Simulation summary

According to r2SCAN, from the optical spectrum, Ca5CuPb3 (P6_3/mcm) has a free-carrier plasma energy of 2.32 eV.
At the r2SCAN, from the optical spectrum level, Ti3AlO (Cmcm) shows a free-carrier plasma energy of 3.07 eV.
According to r2SCAN, from the optical spectrum, ZnSc4N3 (P63/mmc) has a free-carrier plasma energy of 3.05 eV.
According to r2SCAN, from the optical spectrum, Ta3Mo5 (Immm) has a free-carrier plasma energy of 6.87 eV.
At the r2SCAN, from the optical spectrum level, CoTi3Se6 (R-3) shows a free-carrier plasma energy of 1.81 eV.
At the r2SCAN, from the optical spectrum level, La3Mn4Sn4 (Immm) shows a free-carrier plasma energy of 1.51 eV.
At the r2SCAN, from the optical spectrum level, CaAg2Ga (Pnma) shows a free-carrier plasma energy of 2.92 eV.
According to r2SCAN, from the optical spectrum, α-Fe6Ga5 has a free-carrier plasma energy of 3.88 eV.
According to r2SCAN+rVV10, from the optical spectrum, Sc9Mg3O2 (P-3m1) has a free-carrier plasma energy of 2.23 eV.
At the r2SCAN, from the optical spectrum level, Sr3Ni4Zn4 (Immm) shows a free-carrier plasma energy of 3.57 eV.
According to r2SCAN, from the optical spectrum, ScHfN2 (I4_1/amd) has a free-carrier plasma energy of 6.78 eV.
According to r2SCAN, from the optical spectrum, Nb5Te2 (I4/mmm) has a free-carrier plasma energy of 3.94 eV.
At the r2SCAN, from the optical spectrum level, Ca2MgZn (Cmcm) shows a free-carrier plasma energy of 4.19 eV.
At the r2SCAN, from the optical spectrum level, LiNiCu3 (Cmcm) shows a free-carrier plasma energy of 5.40 eV.
According to r2SCAN, from the optical spectrum, rutile RuO2 has a free-carrier plasma energy of 3.47 eV. Experiment gives it a plasma energy of 5.22 eV (Drude term of Drude-Lorentz fit, bulk).
According to r2SCAN, from the optical spectrum, Hf2S (P6_3/mmc) has a free-carrier plasma energy of 2.99 eV.
According to r2SCAN, from the optical spectrum, Co6H (P-31m) (wavelength: 633, thickness: 10) has a free-carrier plasma energy of 5.20 eV.
According to r2SCAN, from the optical spectrum, NdScSb (I4/mmm) has a free-carrier plasma energy of 1.97 eV.
According to r2SCAN+rVV10, from the optical spectrum, Y2In (P6_3/mmc) has a free-carrier plasma energy of 1.52 eV.
At the r2SCAN+rVV10, from the optical spectrum level, MnSn4 (I4/mmm) shows a free-carrier plasma energy of 6.47 eV.
At the r2SCAN, from the optical spectrum level, Tm6Ni2Sn (Immm) shows a free-carrier plasma energy of 1.59 eV.
At the r2SCAN+rVV10, from the optical spectrum level, LaBiSb (Cmce) shows a free-carrier plasma energy of 3.85 eV.
According to r2SCAN, from the optical spectrum, AcIr3Ga2 (P6/mmm) has a free-carrier plasma energy of 5.62 eV.
According to r2SCAN, from the optical spectrum, Nb2RuB2 (P4/mnc) has a free-carrier plasma energy of 3.10 eV.
At the r2SCAN, from the optical spectrum level, ZrW2 (Fd-3m) shows a free-carrier plasma energy of 4.57 eV.
According to r2SCAN, from the optical spectrum, BaRh6B4 (P6/mmm) has a free-carrier plasma energy of 4.37 eV.
According to r2SCAN, from the optical spectrum, ordered PdIn0.5Al0.5 (Fm-3m) has a free-carrier plasma energy of 8.24 eV.
At the r2SCAN, from the optical spectrum level, TaW (Cmmm) shows a free-carrier plasma energy of 7.77 eV.
At the PBEsol, from the optical spectrum level, Ti4ZnBi2 (I4/mcm) (wavelength: 555, thickness: 200) shows a free-carrier plasma energy of 2.05 eV.
According to PBEsol, from the optical spectrum, TiVC2 (R-3m) (wavelength: 633, thickness: 10) has a free-carrier plasma energy of 4.76 eV.
According to r2SCAN, from the optical spectrum, DyMgPd (P-62m) has a free-carrier plasma energy of 3.48 eV.
At the r2SCAN, from the optical spectrum level, Ta5W3 (P4/mmm) shows a free-carrier plasma energy of 6.90 eV.